MgTiAuPd (F$\bar{4}$3m)
functional: PBEsol+DMFT
computed E$_{gap}$: 0.00 eV

SnZn$_{4}$Se$_{5}$ (Imm2), -0.5% biaxial strain in the (001) plane
functional: r2SCAN
computed E$_{gap}$: 1.08 eV

SrCaNBr (P6$_{3}$mc), on the lattice of SrCaNI
functional: evGW0@r²SCAN
computed E$_{gap}$: 3.06 eV

ScZnNiIn (F$\bar{4}$3m)
functional: optPBE-vdW
computed E$_{gap}$: 0.00 eV

Hf$_{2}$Au$_{2}$InGa (P$\bar{4}$m2)
functional: HSE12
computed E$_{gap}$: 0.80 eV

rhombohedral Ca₂AuN (R3m, no. 160)
functional: DD-PBE0
computed E$_{gap}$: 1.05 eV

Y4SiGe3O14 (Pm)
functional: PBEsol
computed E$_{gap}$: 3.92 eV

Mg4ZnS3Se2 (R3m), -1% biaxial strain in the (0001) plane
functional: LDA+U
computed E$_{gap}$: 2.45 eV